DFT results

Calculations on Ba2Ca2OP2 [I4/mmm, #139] with PBE0 yield a computed minimum direct band gap of 1.836 eV.

Calculations on HgP2 [Pna21, #33] with DD-RSH-CAM yield a computed minimum direct band gap of 1.960 eV.